a-SiO$_{2}$ with OH coverage of 4.1 nm⁻², N atom (in C8H25N4Sn; bonded to 2 C and Sn; accepting an H bond from O) of reacted Sn(NMe2)4 (turned into C8H25N4Sn (with H from the slab, on O)), θ = 0.69 nm⁻² by HSE06 ΔSCF on r²SCAN+rVV10 geometries (remark: its lab check passed, but had no case like this; one small patch, and a learned potential made the glass; the surface is metastable, as it has a lower form; other products may be lower) → BE(N 1s) relative to E$_{vac}$ of the surface prior to adsorption (single-line experimental calibration) 404.46 eV
bare Si(001) slab with the (2×1) reconstruction, band of the rock of PH2 bonded to Si (one mode per cell) at the reacting site after the step PH3(g) → PH2* + H* (at the two atoms of one dimer (bare Si and bare Ge)), computational cell 2.4 nm² in area by DFT (PBEsol) (remark: not checked against measurements; the product may have lower forms; rough, from few k-points) → in-plane IR intensity per cell (x + y) 62 km/mol
decomposition of SiCl$_{4}$* to SiCl$_{3}$* + Cl* over silicon-terminated C54 TiSi$_{2}$(111) with additional preadsorbed silicon (8.8 atoms/nm²), slab area 1.36 × 10⁻¹⁴ cm² per cell by r²SCAN+rVV10//rev-vdW-DF2 (remark: the same calculation in rev-vdW-DF2 missed its lab check on clean surfaces' barriers; DFT didn't follow the whole path; it binds differently on the clean surface) → change in transition-state energy from the clean surface, with both energies relative to the gas 0.02 eV
ordered Ga$_{0.125}$Al$_{0.875}$N (Cm, monoclinic), substitutional zinc impurity at the gallium site (Zn$_\text{Ga}$), atomically ordered alloy by DD-RSH-CAM (remark: a lower state may be missing; this method missed its lab check on levels) → no-phonon line energy for electron trapping by the defect in charge state 0 4.54 eV, Franck–Condon relaxation energy on electron trapping by the 0 charge state 0.84 eV, mean phonon energy E$_{ph}$ for capture of an electron by the 0 charge state 70 meV, lower-bound Huang-Rhys factor for capture of an electron by the defect with charge 0 12.1, classical electron capture barrier for charge state 0 4.08 eV, free-to-bound emission peak (radiative electron capture, initial q = 0) 3.70 eV
pre-reaction complex in the gas-phase reaction of Al(CH$_{3}$)$_{3}$ with Si(OCH$_{3}$)(OSiH$_{3}$)$_{3}$ to give Al(OSi(OSiH$_{3}$)$_{3}$)(CH$_{3}$)$_{2}$ and C$_{2}$H$_{6}$, singlet; second reactant: a molecular model of a methoxy group; surface modeled: silica by ωB97X-D3(BJ) → relative entropy at 298 K and 1 bar (vs. separated reactants) -210.0 J/(mol K), q$_{Hirshfeld}$ (first reactant fragment) -0.25 e
a-In–Ga–Zn–O with cation ratio In:Ga:Zn = 5:1:3, O atom (neighbours In at 2.13 Å (which has 5 O), Zn at 2.14 Å (5 O), In at 2.19 Å (6 O), In at 2.41 Å (6 O); 3.87 Å from the defect) at interstitial H (charge -1; as H on metal; nearest metals In at 2.0 Å, In at 2.1 Å, In at 2.3 Å, Zn at 2.8 Å and Ga at 3.4 Å) by HSE06 on r²SCAN geometries (remark: such values missed their lab check; a learned potential made the glass; usually not the lowest form at this charge; the sign means little, as η is near 1) → ¹⁷O quadrupolar coupling constant C_Q -1.18 MHz, asymmetry parameter of the nuclear quadrupole interaction 0.88
bare Cu(111), reaction Hf(NMe2)4 → Hf(NMe2)3* + NMe2* (Hf(NMe2)4 = tetrakis(dimethylamido)hafnium) at a full inhibitor layer of 3-hexyne (bound by hexyne → C6H9* + ½ H2; 2.7 per nm²), less one molecule per cell,, 1.48 nm² cell by r²SCAN+rVV10 (remark: an unconfirmed saddle; the inhibitors move aside, over an unknown barrier) → Bader partial charge on the reacting Hf atom in the transition-state structure 2.26 e, Bader partial charge on the reacting N atom in the transition-state structure -1.14 e
bare Ru(0001), reaction Hf(MeCp)2Me(OMe) → C14H19HfO* + H* (by C-H scission; Hf(MeCp)2Me(OMe) = methoxo(methyl)bis(methylcyclopentadienyl)hafnium) at a full inhibitor layer of acetylacetone (enol) (bound by Hacac → C5H7O2* + ½ H2; 2.5 per nm²), 1.57 nm² cell, gas at 10 Pa by transition-state theory on r²SCAN+rVV10 (remark: not checked against measurements; assumes that the H is carried off; with estimated vibrations) → log10 of the site-normalised net rate (s⁻¹) at 150 °C, parallel reactions not considered -10.8, log10 of the site-normalised net rate (s⁻¹) at 250 °C, parallel reactions not considered -9.6, log10 of the site-normalised net rate (s⁻¹) at 350 °C, parallel reactions not considered -8.7
clean (010) face of orthorhombic NiSi (Pnma, shortest axis b), F atom (bonded to C; one of 3 alike) of intact adsorbed CF3COOH, θ = 0.89 nm⁻² by RPBE ΔSCF on r²SCAN+rVV10 geometries (remark: not checked against measurements; the thin slab distorts; the surface is metastable, as it has a lower form; at best metastable, as a reacted form is lower) → ΔBE(F 1s) vs. F bonded to C in CF$_{3}$COOH(g) (adsorbate-free surface work function Φ added) -2.14 eV
polar orthorhombic (Pca21) ZrO2 with Y on 6.25% of the cation sites and compensating vacancies on 1.56% of the O sites, (111) film at +2% biaxial strain, one quasi-random Zr30Y2O63 cell, uniform polarization reversal with the polar and spacer layers swapping roles by r²SCAN+rVV10 → V‡ per cation site 34.80 Å³, theoretical band gap (at the transition state) 4.00 eV
reaction MoH2Cp2* → MoH2(cyclo[CCHCHCHCH])(Cp)* + H* on Mo(110) precovered with 4.6 H per nm², slab area 1.75 × 10⁻¹⁴ cm² per cell by harmonic transition-state theory on RPBE//rev-vdW-DF2 (remark: may be too fast, as any rise to the separated fragments isn't counted) → lg(k$_{fwd}$/s⁻¹) at 200 °C 3.6, lg(k$_{fwd}$/s⁻¹) at 300 °C 5.3, lg(k$_{fwd}$/s⁻¹) at 400 °C 6.4, decadic logarithm of the reactive sticking coefficient at 300 °C in the absence of blocking by the layer 0.0
SiCl$_{3}$N(CH$_{3}$)$_{2}$(a) → N(CH$_{3}$)$_{2}$(a) + SiCl$_{3}$(a) at the Si-terminated TaSi$_{2}$(10-12) surface by harmonic transition-state theory on r²SCAN+rVV10//rev-vdW-DF2 (remark: the same calculation in rev-vdW-DF2 missed its lab check on barriers) → lg(k$_{fwd}$/s⁻¹) at 200 °C -2.4, lg(k$_{fwd}$/s⁻¹) at 300 °C 0.2, lg(k$_{fwd}$/s⁻¹) at 400 °C 2.0, log10 of the backward rate constant in site⁻¹ s⁻¹ at 300 °C and unit coverages -6.9, log10 of the fraction of gas-phase collisions with the surface that lead to reaction at 300 °C -11.5
Mo(CO)6 on an a-HfO2 surface with an OH density of 6.7 nm⁻², molecular adsorption, coverage 0.84 nm⁻² by RPBE-D3//r²SCAN+rVV10 (remark: not checked against measurements; one small patch, and a learned potential made the glass) → adsorption energy E$_{ads}$ (negative = exothermic) -0.73 eV
bare amorphous Al2O3, reaction AlCl3(PMe3)* + PMe3(g) → AlCl3(PMe3)2* at a top Al atom (originally bonded to 3 O), 1.11 nm² cell by r²SCAN+rVV10 (remark: not checked against measurements; a state may be metastable; one patch of a glass that a learned potential made) → reaction energy of the ligand's uptake -0.21 eV
wurtzite Al$_{0.83}$Sc$_{0.17}$N doped with 8.33% Gd on the cation sites, no applied stress, one quasirandom Al$_{36}$Sc$_{8}$Gd$_{4}$N$_{48}$ supercell, single-domain homogeneous reversal by way of the h-BN-type structure by DFT-LDA (remark: not checked against measurements) → ferroelectric switching barrier 126.2 meV per formula unit, E$_{reversed}$ − E$_{initial}$ (dopants fixed in place) 3.6 meV per formula unit
free-standing h-BN monolayer with an Y adatom by r²SCAN+rVV10 (remark: not checked against measurements) → E$_{f}$ (q = 0) vs. hcp Y 3.64 eV
amorphous InGaZnO4 of low density (5.53 g/cm³), In atom (bonded to 6 O; 3.18 Å from the defect) at interstitial H (charge -1; as H on metal; nearest metals Zn at 1.6 Å, Zn at 1.7 Å, In at 3.2 Å, In at 3.4 Å and Zn at 3.4 Å) by r2SCAN meta-GGA (remark: not checked against measurements; a learned potential made the glass; usually not the lowest form at this charge; without the cell's charged background, about 0.2 eV higher per unit of positive charge; with the core hole its sign may differ) → initial-state In 1s core-level shift (CLS) from the mean In binding energy in the defect-free film 0.20 eV, In 1s BE shift (initial state only, same atom, defective minus pristine) 0.29 eV
MFM capacitor at V = 0 (film: Pca21 Hf$_{0.5}$Zr$_{0.5}$O$_{2}$ (001), both electrodes: W (110)), 8 cation planes thick, ordered alloy, bcc W strained to fit the film, abrupt single-domain model, polarization counted from cubic fluorite, with Nb in place of all the outermost cations and 1/2 O added for each outermost cation at its top interface, polarized away from the top interface by PBEsol on r²SCAN+rVV10 geometries (remark: the same calculation in HSE06 missed its lab check) → electron barrier height for polarization directed away from the interface 1.48 eV, conduction-band offset from the electrode Fermi level (P toward the interface) 1.64 eV, depth of the valence-band maximum below the electrode Fermi level (P away from the interface) 2.58 eV, hole injection barrier at the electrode to which the polarization points 2.43 eV
the gas-phase reaction SiCl2(OH2) → SiCl2 + H2O by CCSD(T)//PBE0-D3(BJ) (remark: not checked against measurements) → enthalpy of bond dissociation at 298 K 39.9 kJ/mol
ligand loss from W(CH$_{3}$C(CH$_{2}$)(CH$_{3}$)N)((CH$_{3}$)$_{3}$CN)* to give W((CH$_{3}$)$_{3}$CN)* and CH$_{3}$C(CH$_{2}$)(CH$_{3}$)N* on W(110) by r²SCAN+rVV10//rev-vdW-DF2 (remark: this method puts whole depositions too far uphill; a ligand is bound by another atom than usual; a bond is so stretched that an adsorbate may be little more than its pieces) → reaction energy at infinite separation of the adsorbed species -0.23 eV
adsorbed CH$_{3}$C(CH$_{2}$)N on Al-terminated θ-CuAl$_{2}$(001) by r²SCAN+rVV10//rev-vdW-DF2 (remark: the same calculation in rev-vdW-DF2 missed its lab check) → formation energy taking CH$_{4}$(g), NH$_{3}$(g) and H$_{2}$(g) as reference states 1.99 eV
m-O$_{2}$Zr, interstitial zirconium (Zr$_\text{i}$), charge +3, spin 1/2, about C1 symmetry, nucleus: Zr with 7 O at 2.01 to 2.36 Å and 1 Zr at 2.57 Å, 2.57 Å from the atom with the most spin by DD-PBE0 on HSE06 geometries → atomic spin population (Voronoi partitioning) 0.331 electrons
aqueous-phase [Cu(C$_{3}$H$_{5}$O$_{3}$)(H$_{2}$O)$_{4}$]+, octahedral, doublet, ligand bound by 1 alcohol OH and 1 carboxyl O, protonated at coordinated alcohol O; ligand, in any protonation state: L-lactate by B3LYP-D4/C-PCM with 12 explicit outer waters → mean length of the Cu–O bonds to the ligand's carboxyl donors 1.936 Å, mean bond length from Cu to the ligand's alcohol OH 2.037 Å, mean Cu–O(water) bond distance 2.237 Å, number of H-bonds donated by the solute to the outer waters 8, count of accepted hydrogen bonds from outer-sphere water 4
aqueous conversion of [Cu(NH2OH)(H2O)3]⁺ (roughly seesaw, singlet, ligand bound by 1 amine N, protonated at O on N) to [Cu(NH2OH)(H2O)]⁺ (linear, singlet, ligand bound by 1 amine N, protonated at O on N), balanced by liquid water; ligand, in any protonation state: hydroxylamine by r²SCAN-D4/SMD//B3LYP-D4 with no outer waters (remark: not checked against measurements) → change in standard Gibbs free energy at 25 °C 3.8 kJ/mol